GaInAsSb (110) [P4mm], film thickness 13.4 Å by r2SCAN+SOC -> near-Fermi-level density of states (DOS, window half-width ≈ 0.2 eV) 0.349 states/eV per atom
Nb$_{5}$HfC$_{4}$ (100) [C2/m], film thickness 19.9 Å by r²SCAN -> near-Fermi-level density of states (DOS, window half-width ≈ 0.2 eV) 0.479 states/eV per atom
AlIn$_{8}$ (100) [I4/mmm], film thickness 15.2 Å by GGA-PBEsol (remark: doubtful) -> near-Fermi-level density of states (DOS, window half-width ≈ 0.2 eV) 0.501 states/eV per atom
WTaN$_{2}$ (110) [Cmc2$_{1}$], film thickness 4.1 Å by GGA-PBEsol -> near-Fermi-level density of states (DOS, window half-width ≈ 0.2 eV) 0.596 states/eV per atom
Sn$_{3}$Ni$_{2}$IrLa$_{3}$ (10$\bar{1}$0) [P$\bar{6}$2m], film thickness 19.2 Å by HSE06 -> near-Fermi-level density of states (DOS, window half-width ≈ 0.2 eV) 0.310 states/eV per atom
Rh$_{2}$Zr (100) [Pnma], film thickness 11.1 Å by vdW-DF-cx -> near-Fermi-level density of states (DOS, window half-width ≈ 0.2 eV) 0.847 states/eV per atom
AlCuTi (11$\bar{2}$0) [P$\bar{6}$m2], film thickness 10.5 Å by HSE06 -> near-Fermi-level density of states (DOS, window half-width ≈ 0.2 eV) 0.622 states/eV per atom
AgBa$_{5}$ (110) [P4/mmm], film thickness 5.9 Å by r²SCAN -> near-Fermi-level density of states (DOS, window half-width ≈ 0.2 eV) 1.295 states/eV per atom
CuPdHf, (110)-oriented film, thickness ≈ 7 Å, Co substituted for the outermost Cu by LDA -> near-Fermi-level density of states (DOS, window half-width ≈ 0.2 eV) 0.981 states/eV per atom, spin polarization P close to the Fermi level -48.52 %, largest on-site spin moment 0.955 Bohr magnetons
La$_{2}$MgP$_{2}$, (100)-oriented film, around 12 Å in thickness, indices relative to the ordered structure's axes by r²SCAN -> near-Fermi-level density of states (DOS, window half-width ≈ 0.2 eV) 0.400 states/eV per atom
AlZnPdBa (11$\bar{2}$0) [R3m], film thickness 6.5 Å by TASK -> near-Fermi-level density of states (DOS, window half-width ≈ 0.2 eV) 0.347 states/eV per atom
Ni$_{2}$PtCo$_{2}$ (001) [C2/m], film thickness 8.1 Å by HSE06 (remark: doubtful: the run may have ended in a false, metastable or unconverged electronic or spin state) -> near-Fermi-level density of states (DOS, window half-width ≈ 0.2 eV) 0.204 states/eV per atom, spin polarization P close to the Fermi level 20.43 %, largest on-site spin moment 2.516 Bohr magnetons